Simulation summary

H2O2 adsorbed at the bare TiN(111) surface terminated by Ti atoms, coverage 1.08 per nm², reacted: split into 2 × OH (on Ti), 1 O-O bond opened by vdW-DF2 (remark: the program warned about an electronic state; may include a change of the slab's magnetic state) -> closest bonding distance of adsorbate O to surface Ti 2.16 Å